{"formula": "Fe5Ga2Si", "sg": "C2/m, no. 12", "case": "elements: metals", "xc": "r²SCAN", "lowest antisite pair formation energy [eV]": -0.23}
{"formula": "ordered Cs0.5Na2.5Bi", "sg": "P3m1, no. 156", "xc": "r2SCAN+rVV10", "ρ_calc [g/cm³]": 3.79, "signed distance to the hull of all other phases (positive above) [meV/atom]": 33, "E_coh per atom [eV/atom]": 1.91, "density of states at the Fermi level [per eV per atom]": 0.01}
{"formula": "Ti3Al7", "sg": "C2/m, no. 12", "case": "(510) facet", "xc": "r²SCAN", "γ_surf [J/m²]": 1.51}
{"formula": "fcc palladium", "xc": "PBEsol", "K0 [GPa]": 205, "measured": "bulk modulus = 193 GPa (compressibility)"}
{"formula": "La4Cu3Sb8", "sg": "I-42m, no. 121", "xc": "r2SCAN+rVV10", "K0 [GPa]": 70}
{"formula": "magnesium boron nitride (Mg3BN3)", "sg": "P6_3/mmc, no. 194", "case": "compare: mixture", "xc": "LDA", "theoretical Kohn–Sham gap in the local-density approximation (LDA) [eV]": 1.41}
{"formula": "ZnGaPS", "sg": "R3m", "xc": "HSE06", "hole Fermi surface complexity factor (HSE06)": 1.3, "smallest principal hole effective mass (HSE06) [m₀]": 0.39, "HSE06 hole effective mass along the heaviest direction [m₀]": 2.04, "minimum vertical separation between the two highest valence bands near the VBM (HSE06) [eV]": 0.06, "assured p-type complexity factor at the HSE06 level": 1.3, "assured HSE06 hole DOS effective mass [m₀]": 0.63}
{"formula": "HfW", "sg": "Cmmm, no. 65", "xc": "r²SCAN", "magnetic moment [μB per atom]": 0.00}
{"formula": "Na3Ca3AlP4", "sg": "P6_3mc, no. 186", "case": "substitutional Mg impurity at the Al site (Mg(Al))", "xc": "a hydrogen-like model (on r2SCAN's band mass)", "remark": "a hydrogen-like estimate", "acceptor ionization energy ΔEA from the valence band edge [eV]": 0.04, "deepest defect transition level, from the nearer of the VBM and CBM [eV]": 0.04}
{"formula": "rhombohedral perovskite BiAlO3", "xc": "G0W0 with spin-orbit coupling", "theoretical electronic band gap [eV]": 3.92}
{"formula": "V2RuN", "sg": "P6_3/mmc, no. 194", "xc": "r²SCAN", "K0 [GPa]": 289}
{"formula": "Sc3AuN", "sg": "Imma", "case": "(100) surface", "xc": "r²SCAN", "E_vac − EF [eV]": 2.81}
{"formula": "NdIrGe", "sg": "Pnma, no. 62", "xc": "r²SCAN", "E_f [eV/atom]": -0.91}
{"formula": "aluminium tantalate (AlTaO4)", "sg": "P2/c, no. 13", "case": "(001) facet", "xc": "r2SCAN+rVV10", "ionization potential (semilocal DFT) [eV]": 7.73, "CBM depth below vacuum (semi-local functional) [eV]": 3.50}
{"formula": "Ti3Zn3N", "sg": "Fd-3m", "xc": "r²SCAN", "K0 [GPa]": 151}
{"formula": "Ho3Tl5", "sg": "Cmcm, no. 63", "xc": "r²SCAN", "remark": "4f moments left out", "magnetic moment [μB per atom]": 0.00}
{"formula": "Pt3Ti(SO4)4", "sg": "P1", "xc": "r²SCAN", "E_f [eV/atom]": -1.19}
{"formula": "Rb16PbHg7F32", "sg": "P4/mmm, no. 123", "xc": "r2SCAN0", "theoretical electronic band gap [eV]": 4.09}
{"formula": "Hf3Zn3O", "sg": "Fd-3m", "xc": "r2SCAN+rVV10", "magnetic moment [μB per atom]": 0.03}
{"formula": "Zr3N", "sg": "P6322", "case": "(11-20) surface", "xc": "r²SCAN", "E_vac − EF [eV]": 3.34}
{"formula": "La2FeAlO6", "sg": "R-3, no. 148", "xc": "r2SCAN+U", "site magnetic moment (max.) [μ_B]": 4.00, "net magnetization [T]": 0.00, "E(lowest non-FM order) − E(FM) [meV per magnetic atom]": -12}
{"formula": "Pt2Bi3Sb", "sg": "P2_1, no. 4", "xc": "r²SCAN", "ρ_calc [g/cm³]": 12.53, "signed distance to the hull of all other phases (positive above) [meV/atom]": 16, "E_coh per atom [eV/atom]": 3.76, "density of states at the Fermi level [per eV per atom]": 0.25}
{"formula": "InSbTe3", "sg": "P21/m", "xc": "r2SCAN+rVV10", "ρ_calc [g/cm³]": 6.39, "signed distance to the hull of all other phases (positive above) [meV/atom]": 16, "E_coh per atom [eV/atom]": 2.85, "density of states at the Fermi level [per eV per atom]": 0.04}
{"formula": "MnIn36Te18Se17", "sg": "P3m1", "xc": "r2SCAN+rVV10", "E_f [eV/atom]": -0.49}